Computed values

With DFT (PBEsol), we obtain for substitutional Ga on the Si site in linzhiite (FeSi₂) (1/16 substitution) a N(E) within ~0.4 eV of EF of 0.353 states/eV per atom.
Calculations on SnGeSiC7 (Cm) with DFT (r2SCAN) yield an enthalpy of formation of 0.71 eV/atom.
With r2SCAN+SOC, we obtain for AlAg₂La₈(010) surface (C2/m, monoclinic) (film 7.7 angstroms in thickness) (remark: doubtful: the cells may differ in a second way, such as a distortion that only some of them made, so their differences needn't come from the stated change) a work function φ of 2.95 eV.
With r2SCAN+rVV10, we obtain for substitutional Te on the At site (site 1 of 4) in CdAt₃ (C2, monoclinic) (1/24 substitution) a total magnetic moment per cell of 1 Bohr magnetons and a maximum local spin moment of 0.493 Bohr magnetons.
With r2SCAN+D3(BJ), we obtain for an atomically thin sheet of HfTeSe₄ (C2/m, monoclinic) (3-layer-thick film) an orientationally averaged effective hole mass (harmonic average) of 0.196 mₑ.
Calculations on a neutral Rb vacancy defect in NiCdRb₂F₆ (Fm-3m, cubic) (supercell of 30 atoms) with hybrid DFT (HSE06) (remark: not the ground state; doubtful: the run may have ended in a false, metastable or unconverged electronic or spin state) yield a calculated largest energy gap near the Fermi level of 4.494 eV, a calculated energy gap between occupied and unoccupied states of 0.000 eV, a total magnetic moment per cell of 4.995 Bohr magnetons and a maximum local spin moment of 1.662 Bohr magnetons.
With DFT-LDA, we obtain for PtCaH₄(100) surface (Immm, orthorhombic) (film 3.9 angstroms in thickness) an electron affinity χ of 3.73 eV.
Calculations on substitutional I on the Te site (4-fold site) in Rh₃Te₈ (R-3, rhombohedral) (1/24 substitution) with TPSS (remark: doubtful: it includes the strain energy of another functional's geometry) yield a ΔE_sub of 0.86 eV.
With DFT (PBEsol), we obtain for a neutral Ni vacancy defect (14-fold site) in Ni₈Fe₄Y (C2/m, monoclinic) (supercell of 26 atoms) (remark: doubtful: it relaxed to a cell whose proportions differ from the given one's by over 8%) a N(E) within ~0.4 eV of EF of 1.085 states/eV per atom, a spin polarisation near the Fermi level of -43.10 %, a total magnetic moment per cell of 26.27 Bohr magnetons and a maximum local spin moment of 2.408 Bohr magnetons.
Calculations on substitutional vanadium on the Te site in TeO₃ (R-3c, rhombohedral) (1/8 substitution) with RS-DDH yield a total magnetic moment per cell of 1 Bohr magnetons and a maximum local spin moment of 0.157 Bohr magnetons.
With DFT (r2SCAN), we obtain for Lu3Al5O12 (Ia-3d) an enthalpy of formation of -3.56 eV/atom.
With hybrid DFT (HSE06), we obtain for RhNb(010) surface (P2₁/m, monoclinic) (film 6.8 angstroms in thickness) a calculated energy band gap of 0.00 eV. When bulk RhNb (L1_0, P4/mmm) is measured, the band gap is 0 eV (a metal, no gap).
Calculations on Au₂Ni₄Mn₂N (I4/mmm, tetragonal) with hybrid DFT (HSE06) (remark: not the ground state) yield a calculated energy band gap of 0.00 eV.
Calculations on SrRhAuGa2 (P4/nmm) with rev-vdW-DF2 yield a N(E) within ~0.2 eV of EF of 0.434 states/eV per atom.
Calculations on the (110) surface of Ru3Ir2NiAl2 (P4/mmm) (9.6 Å film) with MS1 (remark: doubtful: it includes the strain energy of another functional's geometry) yield an E_surf of 2.82 J m⁻².
With DFT (r2SCAN), we obtain for SnTa₄C₂As(11-20) surface (P-6m2, hexagonal) (film 6.5 angstroms in thickness) an E_surf of 2.21 J m⁻².
Calculations on a neutral Cu vacancy defect in CuAgCs₂O₄ (Amm2, orthorhombic) (supercell of 32 atoms) with MS-PBEl yield a total magnetic moment per cell of 3 Bohr magnetons and a maximum local spin moment of 0.630 Bohr magnetons.
Calculations on Ba₅O₄ (I4/m, tetragonal) with MACE-MPA-0 (machine-learned potential) yield a polycrystalline shear modulus in the Voigt-Reuss-Hill approximation of 20.31 GPa, a Hill-averaged Young's modulus of 50.96 GPa, a second-order elastic constant C11 of 50.88 GPa, a second-order elastic constant C12 of 15.43 GPa, a second-order elastic constant C13 of 31.80 GPa and a second-order elastic constant C33 of 65.63 GPa.
With rVV10, we obtain for neutral antisite S on the Te sublattice (site 2 of 3) in Sn₄S₅Te₃ (Pm, monoclinic) (supercell of 24 atoms) a N(E) within ~0.4 eV of EF of 0.225 states/eV per atom.
With DFT (PBEsol), we obtain for the (110) surface of RhNi3Al4 (P4/mmm) (8.2 Å film) a N(E) within ~0.2 eV of EF of 0.543 states/eV per atom.
Calculations on SnZr₂(001) surface (Pnma, orthorhombic) (film 18.2 angstroms in thickness) with r2SCAN+SOC (remark: doubtful: it includes the strain energy of another functional's geometry) yield an E_surf of 1.77 J m⁻².
Calculations on CoMoVTi(110) surface (F-43m, cubic) (film 4.2 angstroms in thickness) with hybrid DFT (HSE06) yield a N(E) within ~0.2 eV of EF of 0.622 states/eV per atom.
Calculations on an atomically thin sheet of Y₂CI₂ (R-3m, rhombohedral) (2-layer-thick film) with r2SCAN+D3(BJ) yield an energy of cleavage of 0.28 J m⁻².
Calculations on Zn₂HgCdS₃Se (Cm, monoclinic) with SOGGA11 yield an orientationally averaged effective hole mass (harmonic average) of 0.444 mₑ and a Hg₂Zn₂S₃Se–Cd₂Zn₂S₃Se mixing energy (Cm endmembers as reference) of -1.397 meV atom⁻¹.